DFT results

GeSi11 in Pmm2, +3% axial strain along [010] at fixed cross-section by Tersoff (force field) (remark: without LO-TO splitting) -> highest phonon wavenumber at q = 0 (without LO–TO splitting) 516 cm^-1
SiGeO4 in Cmmm, uniaxial [001] strain of +1.5% by HSE06@PBE -> calculated direct band gap 4.457 eV
CoGe2 in P-3m1 by PBE -> density of states within about 0.2 eV of the Fermi energy 0.701 states/eV per atom, spin polarisation in the vicinity of the Fermi level -15.70 %, maximum atom-resolved spin moment 0.325 μB
TaCr5N6 in P-6m2, P = 12 GPa by PBE -> density of states within about 0.4 eV of the Fermi energy 0.637 states/eV per atom
HgBa2Ca2Zn3O8 in P4/mmm by SevenNet-0 (machine-learned potential) (remark: without LO-TO splitting) -> highest phonon wavenumber at q = 0 (without LO–TO splitting) 610 cm^-1
LuTaO4 in P-4m2, P = 6 GPa by PBE -> calculated band gap E_g 2.04 eV
Ti2V2Si3Hf in Pmmm by r²SCAN+rVV10 (remark: doubtful: it includes the strain energy of another functional's geometry) -> ΔH_f -0.42 eV atom⁻¹
Li2TaNbO6 in R-3 by PBE -> calculated band gap E_g 2.79 eV
MgCdZn3S5 in R3m by PW91 -> ΔH_f -0.93 eV atom⁻¹
TaNbW2O8 in Pm by PBEsol -> density of states within about 0.4 eV of the Fermi energy 0.395 states/eV per atom
SrIn2P2 in P63/mmc, uniaxial [0001] strain of +1.5% by PBEsol -> harmonic average of the effective mass of holes over crystal directions 0.089 mₑ, energy relative to the unstrained structure 1.613 meV/atom, uniaxial normal stress (compression negative) 1.368 GPa
gamma′-Fe4C, spins antiparallel between neighbouring (111) planes by PBE -> maximum atom-resolved spin moment 2.962 μB, E − E_FM (reference started ferromagnetic) 114.4 meV per Fe atom